crystal	space group	theory	remark	result
F$_{36}$MnMo$_{3}$O$_{4}$Sb$_{4}$	P1	r²SCAN+rVV10	the magnetic order is undecided	total magnetic moment per atom 0.0 μB/atom
Co$_{4}$Rh (100) surface	I4/m	r²SCAN	-	surface energy σ 2.5 J m⁻²
L12 FePd3	Pm-3m	r²SCAN	-	shear modulus of elasticity 72 GPa; modulus of elasticity 192 GPa
LiMgIrGa	F-43m	r²SCAN	-	shear modulus of elasticity 49 GPa; modulus of elasticity 128 GPa
IrO$_{4}$Sr (111) surface	C2/c	learned potential, on a structure that it relaxed and DFT didn't	-	machine-learning force field (MLFF) adsorption energy ΔE$_{ads}$ of O at a geometry relaxed only with the MLFF 3.18 eV; machine-learning force field (MLFF) adsorption energy ΔE$_{ads}$ of Cl at a geometry relaxed only with the MLFF 0.27 eV; adsorption energy of O relative to that of Cl from a machine-learned potential, on a structure relaxed with that potential rather than DFT 2.91 eV
AsBSi$_{2}$	R3m	r²SCAN+rVV10	-	K$_{0}$ 108 GPa
AlMo$_{2}$Si$_{3}$	P4mm	r²SCAN	-	crystal density 6.09 g/cm3; formation energy ΔE$_{cp}$ relative to the most competing phases 39 meV/atom; E$_{coh}$ 5.21 eV per atom; density of states at the Fermi level 0.43 per eV per atom
AuLaS$_{2}$	Pnnm	r²SCAN	-	crystal density 6.45 g/cm3; formation energy ΔE$_{cp}$ relative to the most competing phases 14 meV/atom; E$_{coh}$ 4.92 eV per atom